Calculated properties

Ca₃RhC₄ in C2/m
functional: r2SCAN
450 nm reflectance: 34 %
550 nm reflectance: 27 %
633 nm reflectance: 31 %
650 nm reflectance: 33 %

NiZnBi in P2₁/m
functional: r2SCAN
450 nm reflectance: 51 %
550 nm reflectance: 59 %
633 nm reflectance: 64 %
650 nm reflectance: 65 %

Ti₃Ir₂Zn₃ in P-62m
functional: r2SCAN
450 nm reflectance: 53 %
550 nm reflectance: 56 %
633 nm reflectance: 58 %
650 nm reflectance: 57 %

Cu2PS4 in I-42m
functional: r2SCAN
450 nm reflectance: 20 %
550 nm reflectance: 13 %
633 nm reflectance: 15 %
650 nm reflectance: 15 %

LaNi₂In₅ in Immm
functional: r2SCAN
450 nm reflectance: 57 %
550 nm reflectance: 52 %
633 nm reflectance: 56 %
650 nm reflectance: 56 %

Sc₂ZrGaN in P4/mmm
functional: r2SCAN
450 nm reflectance: 53 %
550 nm reflectance: 55 %
633 nm reflectance: 55 %
650 nm reflectance: 53 %

Y₂Ni₆SiB in R-3m
functional: r2SCAN
450 nm reflectance: 49 %
550 nm reflectance: 52 %
633 nm reflectance: 60 %
650 nm reflectance: 61 %

CrFeAlB2 in Amm2
functional: r2SCAN
450 nm reflectance: 48 %
550 nm reflectance: 46 %
633 nm reflectance: 50 %
650 nm reflectance: 51 %

Ca₂CuAu₄Ge₃ in P-4m2
functional: r2SCAN
450 nm reflectance: 55 %
550 nm reflectance: 54 %
633 nm reflectance: 55 %
650 nm reflectance: 56 %

Zr₂Au in C2/m
functional: r2SCAN
450 nm reflectance: 59 %
550 nm reflectance: 57 %
633 nm reflectance: 57 %
650 nm reflectance: 57 %

Ca₃Cu₂Zn₄ in C2/m
functional: r2SCAN
450 nm reflectance: 69 %
550 nm reflectance: 71 %
633 nm reflectance: 71 %
650 nm reflectance: 72 %

Cu₈Se₃S₃ in R-3m
functional: r2SCAN
450 nm reflectance: 26 %
550 nm reflectance: 17 %
633 nm reflectance: 6 %
650 nm reflectance: 10 %

tetrahedrite Cu₁₂Sb₄S₁₃
functional: r2SCAN
450 nm reflectance: 35 %
550 nm reflectance: 34 %
633 nm reflectance: 31 %
650 nm reflectance: 32 %

SmCoSi₃ in I4mm
functional: r2SCAN
450 nm reflectance: 54 %
550 nm reflectance: 55 %
633 nm reflectance: 57 %
650 nm reflectance: 58 %

Y₂Rh₂Ge in C2/c
functional: r2SCAN
450 nm reflectance: 47 %
550 nm reflectance: 49 %
633 nm reflectance: 50 %
650 nm reflectance: 52 %

ZrCrAs in P-62m
functional: r2SCAN
450 nm reflectance: 51 %
550 nm reflectance: 53 %
633 nm reflectance: 51 %
650 nm reflectance: 50 %

Mg₁₅Bi in P-6m2
functional: r2SCAN
450 nm reflectance: 87 %
550 nm reflectance: 86 %
633 nm reflectance: 86 %
650 nm reflectance: 86 %

YHg3 in P63/mmc
functional: r2SCAN
450 nm reflectance: 58 %
550 nm reflectance: 63 %
633 nm reflectance: 70 %
650 nm reflectance: 71 %

CoPtGe₂ in Pmc2₁
functional: r2SCAN
450 nm reflectance: 48 %
550 nm reflectance: 53 %
633 nm reflectance: 55 %
650 nm reflectance: 55 %

Ca₂AgAu₃Ge₄ in P-4m2
functional: r2SCAN
450 nm reflectance: 39 %
550 nm reflectance: 46 %
633 nm reflectance: 59 %
650 nm reflectance: 60 %

SrCu₂Au₃ in P6/mmm
functional: r2SCAN
450 nm reflectance: 50 %
550 nm reflectance: 55 %
633 nm reflectance: 69 %
650 nm reflectance: 73 %

Li₄Yb₃Ge₂N₆ in C2/m
functional: r2SCAN
450 nm reflectance: 17 %
550 nm reflectance: 14 %
633 nm reflectance: 16 %
650 nm reflectance: 17 %

La₈Ga₂Al in Immm
functional: r2SCAN
450 nm reflectance: 65 %
550 nm reflectance: 66 %
633 nm reflectance: 66 %
650 nm reflectance: 66 %

CaRh₂Sn₂ in P4/nmm
functional: r2SCAN
450 nm reflectance: 45 %
550 nm reflectance: 55 %
633 nm reflectance: 62 %
650 nm reflectance: 64 %